Simulation summary

crystal & case & functional & remark & bond length Cu-H [Å] & shortest bond length Cu-Cu [Å] & longest bond length Cu-Cu [Å] & bond length Cu-N (to the adsorbate) [Å] \\
\hline
clean Cu(111) surface & surface Cu atom (bonded to H and 9 Cu, and to N of the adsorbate; 0.2 Å above the adsorbate-free surface's top heavy atom) beside the adsorbed product of the step NH2* → NH* + H* (earlier: NH2 is adsorbed alone), 1.14 nm⁻² coverage & r²SCAN+rVV10 & the product may have lower forms & 1.74 & 2.47 & 2.67 & 1.90 \\